Simulation summary

[LAK on r²SCAN geometries] amorphous indium gallium zinc oxide with an atomic ratio of In:Ga:Zn = 3:2:1, O atom (bonded to 3 In and 1 Ga; 2.52 Å from the defect) at interstitial H (charge -1; as H on metal; nearest metals Ga at 1.7 Å, In at 2.1 Å, In at 2.1 Å, In at 2.9 Å and Ga at 3.2 Å) (remark: such values missed their lab check; a learned potential made the glass; usually not the lowest form at this charge): ¹⁷O quadrupolar coupling constant C_Q = 2.20 MHz
[ωB97M-V//ωB97X-D3(BJ)] gaseous ZrOBr, name: bromooxozirconium (remark: spin-contaminated): Zr 5s weight in the excess-electron MO of the relaxed anion = 65 %, Zr 4d weight in the excess-electron MO of the relaxed anion = 13 %, weight of the relaxed anion's excess-electron orbital outside the span of the occupied free-atom shells = 16 %, RMS radius of the excess-electron orbital in the relaxed anion = 2.3 angstrom
[r²SCAN] amorphous indium gallium zinc oxide with an atomic ratio of In:Ga:Zn = 1:2:1, O atom (bonded to 2 Ga and 1 Zn; 2.82 Å from the defect) at an O vacancy holding two H (charge +2; as one H on metal and a hydroxyl; the missing O was bonded to 2 Ga and 1 Zn; nearest metals Ga at 1.6 Å, Zn at 2.7 Å, Ga at 2.8 Å, Ga at 2.8 Å and Ga at 3.1 Å) (remark: not checked against measurements; a learned potential made the glass; without the cell's charged background, about 0.2 eV higher per unit of positive charge; with the core hole its sign may differ): initial-state O 1s core-level shift (CLS) from the mean O binding energy in the defect-free film = 0.42 eV, initial-state chemical shift of the O 1s XPS binding energy from the same atom's defect-free value = 0.34 eV
[PBEsol] monolayer Ga2Se3 in the α-In2Se3 structure, in a form with both metals fourfold, on its own relaxed lattice (remark: not checked against measurements): total energy referenced to the polar state = 73.51 meV per 5-atom cell